Calculations on AlGa2 (Fd-3m) with MS-B86bl yield a formation energy of 0.15 eV per atom.